formula, space group, case, theory, remark, result
Pd3 Ti2, #12, "Ag dopant on a Ti site, on 1 of 12 sublattice sites", DFT (r2SCAN), -, substitution energy 0.9 eV
Au1 Bi1 Sr2, #225, "(110)-oriented surface, 11.1 Å thick film", r2SCAN+SOC, doubtful: it includes the strain energy of another functional's geometry, surface energy 0.5 J/m2
TiPtNiZn, I-4m2, "(100) surface, 3.8 Å film", PBEsol+DMFT, -, largest lasting moment of a d shell in the paramagnet 0.167 μB; largest instantaneous moment of a d shell 1.641 μB; mass enhancement of the quasiparticles 1.184
CsCu2Cl2I, P21/m, "(100) surface, 21.2 Å film", hybrid DFT (HSE06), -, mean distance to the nearest neighbour 2.593 Å; distance between the film's outermost nuclei 20.07 Å; shortest distance between two atoms 2.317 Å
Nb6 Ru7 Ta1, #12, "(110)-oriented surface, 8.5 Å thick film", hybrid DFT (HSE06), doubtful: it includes the strain energy of another functional's geometry, surface energy 3.0 J/m2
CdAl4Sb3AsSe, Pm, -, hybrid DFT (HSE06), doubtful: it includes the strain energy of another functional's geometry, energy of mixing from CdAl4As4Se and CdAl4Sb4Se in the R3m structure 15.34 meV/atom
Sb1 Sc6 Se5, #12, -, DFT (r2SCAN), -, lattice constant a 6.793 Å; lattice constant b 11.76 Å; lattice constant c 6.788 Å; density 5.109 g/cm³; mean distance to the nearest neighbour 2.729 Å; mean distance from Sb to its 6 nearest neighbours 2.859 Å
Nb1 S8 Sn1 W2, #156, "neutral S-site vacancy (site 4 of 8), 36 atoms per supercell, pure elements as reference", hybrid DFT (HSE06), doubtful: it includes the strain energy of another functional's geometry, formation energy 2.0 eV
ordered YSc1.5In1.5N4, #12, "Lu dopant on an Y site, on 1 of 4 sublattice sites", PET-MAD-S 1.6 (machine-learned potential), -, substitution energy -0.5 eV
Cd2 Mg1 S1 Te2, #8, "Hg dopant on a Cd site (site 3 of 4), on 1 of 12 sublattice sites", DD-RSH-CAM, -, calculated widest gap near the Fermi level 2.013 eV; calculated gap between filled and empty levels 2.013 eV
La1 Rh3, #12, "Ir dopant on a Rh site (site 3 of 3), on 1 of 27 sublattice sites", r2SCAN+D3(BJ)-ATM, -, substitution energy -0.1 eV
CaSiN2, I-42d, "Bi substituting for Si, 1 in 16", OFR2, doubtful: it includes the strain energy of another functional's geometry, substitution energy 6.8 eV
scandium sesquitelluride, #70, "(100)-oriented surface, 4.1 Å thick film", HSEsol, doubtful: it includes the strain energy of another functional's geometry, surface energy 0.6 J/m2
Ge1 Sb1 Te3, #12, -, DFT (r2SCAN), doubtful: it includes the strain energy of another functional's geometry, formation energy 0.0 eV/atom
TaMo3S4Se4, P1, -, DFT (LDA), -, density of states within about 0.4 eV of the Fermi level 0.304 states/eV per atom
MgMnHfSe4, Imma, "neutral Mn vacancy, 28-atom cell, from the pure elements", PET-OMat-S (machine-learned potential), -, formation energy 1.0 eV
Pt4Cu3Al3, P3m1, -, DFT (PBEsol), -, lowest optical phonon at the zone centre (negative if imaginary) 41.08 cm⁻¹
Cr1 O6 Pd2, #12, "sheet, N = 2 layers", PBEsol+DMFT, -, largest lasting moment of a d shell in the paramagnet 1.967 μB; largest instantaneous moment of a d shell 2.350 μB; mass enhancement of the quasiparticles 3.724
Pb5CdSe3Te3, P1, "neutral Pb vacancy (next to 1 Se and 5 Te), 24-atom cell", DFT (PBEsol), -, mean outward shift of the defect site's first shell of neighbours -0.053 Å; largest shift of a host atom 0.551 Å
Sc6Au5Ga, C2/m, "neutral N interstitial, 36-atom cell, from the pure elements", GAM, doubtful: it includes the strain energy of another functional's geometry, formation energy 0.1 eV
Bi1 C2 Sn1 Y4, #187, "(11-20)-oriented surface, 5.4 Å thick film", r2SCAN+D3(BJ)-ATM, -, work function 2.7 eV
Al1 Cr4, #87, -, PET-OMat-S (machine-learned potential), -, bulk modulus 190 GPa
Ba2VSe4, P21/m, -, DFT (PBEsol), -, net magnetic moment 0.1 μB/atom
vanadium(II) selenide, #194, "Rh dopant on a vanadium site, on 1 of 18 sublattice sites", DFT (r2SCAN), not the ground state, density of states within about 0.4 eV of the Fermi level 0.217 states/eV per atom; spin polarisation near the Fermi level 70.30 %; net spin moment of the cell 52 μB; largest spin moment on one atom 2.639 μB